Calculated properties

crystal & case & theory & remark & classical hole capture barrier at charge -1 from the configuration coordinate diagram [eV] & Marcus hole-capture barrier, q = -1 [eV] \\
\hline
m-HfO$_{2}$ & Mg–vacancy complex (Mg$_{Hf}$–v$_{O}$), at the O site with 3 Hf neighbors (average distance 2.08 Å), spin moment 0 μB in the 0 charge state and 1 μB in the -1 charge state, with the 0 charge state in a metastable structure & hybrid DFT (HSE06) & the host also self-traps holes; such barriers missed their lab check, and real ones can be far lower & 2.44 & 2.21 \\